Calculated properties

| formula | symmetry | case | theory | result |
|---|---|---|---|---|
| TlBiCl6 | R-3, #148 | - | vdW-DF3-opt2 | D_calc 4.77 g/cm^3 |
| Ca5S3Cl4 | C2/m, #12 | - | r2SCAN | D_calc 2.22 g/cm^3; ΔE vs. competing phases 43 meV atom⁻¹; E_coh 4.60 eV per atom |
| ordered IrGa0.25Al0.75 | I4/mmm, #139 | - | r2SCAN | D_calc 14.13 g/cm^3; ΔE vs. competing phases 7 meV atom⁻¹; E_coh 6.14 eV per atom; Fermi-level density of states 0.21 per eV per atom |
| Co3CuAl4 | Im-3m | - | r2SCAN | D_calc 6.14 g/cm^3; ΔE vs. competing phases 25 meV atom⁻¹; E_coh 4.50 eV per atom; Fermi-level density of states 0.33 per eV per atom |
| NaBa3TaO6 | R-3c | - | r2SCAN | D_calc 6.47 g/cm^3; ΔE vs. competing phases -69 meV atom⁻¹; E_coh 5.91 eV per atom |
| Sb3O4Cl | P4/mmm, #123 | - | r2SCAN | D_calc 6.02 g/cm^3; E_coh 3.74 eV per atom |
| ScW2B4 | Immm, #71 | - | r2SCAN | D_calc 10.83 g/cm^3; ΔE vs. competing phases -1 meV atom⁻¹; E_coh 7.05 eV per atom; Fermi-level density of states 0.17 per eV per atom |
| Y2CuO2I3 | P2_1/m, #11 | nonmagnetic calculation | r²SCAN+rVV10 | D_calc 5.48 g/cm^3; E_coh 5.16 eV per atom |